Computed values

r2SCAN ΔSCF predicts that an O atom (of a hydroxyl; neighbours Zn at 1.98 Å (which has 4 O), Zn at 2.03 Å (4 O), In at 2.31 Å (4 O); H at 1.000 Å; 1.0 Å from the defect) at interstitial H (charge -1; as a hydroxyl; nearest metals Zn at 2.5 Å, Ga at 2.6 Å, Zn at 2.6 Å, Ga at 2.8 Å and In at 2.8 Å) in a-InGaZnO4 (cooling rate 270 K/ps) (remark: a learned potential made the glass; it may ionize in a larger cell; metals trap two of the electrons, and in HSE06 such forms are almost never as stable as charge +1; without the cell's charged background, about 0.2 eV higher per unit of positive charge) has an O 1s binding energy relative to the average for oxygen in the defect-free film of 0.79 eV.

r2SCAN ΔSCF on r2SCAN+rVV10 geometries gives an O atom (in a molecule with no bond to the surface; bonded to C and Si; accepting an H bond from O) of intact adsorbed (3-aminopropyl)triethoxysilane on (101) surface of α-cristobalite SiO2 with a single-silanol density of 4.9 nm⁻² (coverage 0.61 per nm²) (remark: not checked against measurements) a core-level O 1s binding-energy shift (relative to O bonded to C and Si in gaseous APTES) of 0.50 eV, an initial-state part of the O 1s shift (relative to O bonded to C and Si in gaseous APTES) of 1.21 eV and a final-state (screening) part of the O 1s shift (relative to O bonded to C and Si in gaseous APTES) of -0.71 eV.